Calculated properties

r2SCAN+rVV10 predicts that La3P2S [P-3m1] has a Fermi-level density of states of 0.28 per eV per atom.
r²SCAN predicts that brüggenite (Ca(IO₃)₂·H₂O) has a K0 of 35 GPa.
HSE predicts that Mn₂MgO₄ [I4₁/a] has a max abs(m) in Mn atomic spheres of 3.32 μ_B.
r²SCAN predicts that Ir₂Rh₉Ni [P4/mmm] has a D(EF) with spin-orbit interaction of 1.13 per eV per atom and a SOC-corrected cohesive energy of 5.39 eV atom⁻¹.
r2SCAN+rVV10 predicts that ScCdKBr₆ [P3̄1c] has an average partial charge on potassium by Bader partitioning of 0.86 e, an average partial charge on cadmium by Bader partitioning of 1.11 e, an average partial charge on scandium by Bader partitioning of 1.94 e and an average partial charge on bromine by Bader partitioning of -0.65 e.
r2SCAN+rVV10 gives C₆H₁₂MnN₈O₄ [P1̄] an effective hole mass 12° away from the [110] direction of 5.7 m0 and an effective hole mass 14° away from the [11̄0] direction of 7.5 m0.
r²SCAN gives CuRhSe2 [P21/m] an electron effective mass for density of states calculations of 0.75 m0, an effective conduction band density of states (300 K) of 1.6e+19 cm⁻³, an energy difference between the first and second conduction bands of 0.75 eV, a valence-band hole effective mass of 1.7 m0, a m*_DOS,h of 4.3 m0 and a NV (300 K) of 2.3e+20 cm⁻³.
r²SCAN predicts that GaRh₂SrSi [P4/nmm] has a bare plasma frequency ωpl of 4.30 eV, an rms band velocity at the Fermi level of 5.73 ×10⁵ m/s, a product of resistivity and mean free path of 16.2 ×10⁻¹⁶ Ω m², a minimum plasma frequency of 3.79 eV, a largest principal plasma frequency of 4.54 eV and a ρλ product along the best axis of 13.9 ×10⁻¹⁶ Ω m².